Simulation summary

1. Rh$_{2}$Ta (Cmcm): PBEsol ΔE$_{f}$ -0.47 eV atom⁻¹
2. AlB2-type MgB2 (P6/mmm): RPA@r2SCAN (remark: doubtful: it includes the strain energy of another functional's geometry) ΔE$_{f}$ -0.18 eV atom⁻¹ [experimental value: formation enthalpy -13.3 kcal/mol (298 K)]
3. Cl$_{4}$CuNa$_{3}$ (I$\bar{4}$2m): HSE06 ΔE$_{f}$ -1.56 eV atom⁻¹
4. ordered GeSe$_{0.8}$Te$_{0.2}$ (Immm): LDA (remark: doubtful: it includes the strain energy of another functional's geometry) ΔE$_{f}$ -0.20 eV atom⁻¹
5. ordered ZrIn$_{0.5}$Al$_{0.5}$ (P4/mmm): HSE06 ΔE$_{f}$ -0.48 eV atom⁻¹
6. Sr2SiN2F2 (P-3m1): PBEsol ΔE$_{f}$ -1.97 eV atom⁻¹
7. TiZrCrRu (P4mm): PBEsol ΔE$_{f}$ -0.24 eV atom⁻¹
8. BaSrAuBi (F-43m): r²SCAN ΔE$_{f}$ -1.00 eV atom⁻¹
9. CGa$_{3}$N$_{3}$Sn (Pm): PET-OMat-S (machine-learned potential) ΔE$_{f}$ -0.11 eV atom⁻¹
10. Pd$_{9}$TaV$_{2}$ (P$\bar{3}$m1): AM05 (remark: doubtful: it includes the strain energy of another functional's geometry) ΔE$_{f}$ -0.31 eV atom⁻¹
11. N$_{3}$TaVZr (P3): PET-OMat-S (machine-learned potential) ΔE$_{f}$ -1.16 eV atom⁻¹
12. mercurous tungstate (C2/c): r2SCAN+rVV10 ΔE$_{f}$ -1.52 eV atom⁻¹ [experimental value: Hg2WO4 (phase not stated): formation enthalpy -958 kJ/mol (298 K)]
13. ZrRuGa (P-62m): r²SCAN ΔE$_{f}$ -0.71 eV atom⁻¹
14. TaCuPtPd (I-4m2): SevenNet-0 (machine-learned potential) ΔE$_{f}$ -0.43 eV atom⁻¹
15. Pb3Ge2SeTe4 (R3m): HSE06 (remark: doubtful: it includes the strain energy of another functional's geometry) ΔE$_{f}$ -0.30 eV atom⁻¹
16. ordered Pd$_{3}$In$_{1.5}$Ga$_{0.5}$Hf (Cmmm): MS0 ΔE$_{f}$ -0.70 eV atom⁻¹
17. TiSnPtSe6 (Cm): r²SCAN (remark: doubtful: it includes the strain energy of another functional's geometry) ΔE$_{f}$ -0.69 eV atom⁻¹
18. CdCuMg$_{2}$S$_{4}$ (R3m): HSE06 ΔE$_{f}$ -0.87 eV atom⁻¹
19. HgIn$_{4}$SSb$_{4}$ (R3m): WC (remark: doubtful: it includes the strain energy of another functional's geometry) ΔE$_{f}$ -0.12 eV atom⁻¹
20. Be2CdZnSe4 (Amm2): PBEsol ΔE$_{f}$ -0.65 eV atom⁻¹
21. C$_{2}$TiV$_{3}$ (P3m1): HSE06 ΔE$_{f}$ -0.65 eV atom⁻¹
22. Al$_{3}$P$_{2}$Sb (P$\bar{4}$m2): r²SCAN ΔE$_{f}$ -0.53 eV atom⁻¹
23. CuNbPdRu (Pmmm): HSE06 ΔE$_{f}$ -0.29 eV atom⁻¹
24. Br$_{3}$Ca$_{3}$P (Pm$\bar{3}$m): HSE06 ΔE$_{f}$ -1.96 eV atom⁻¹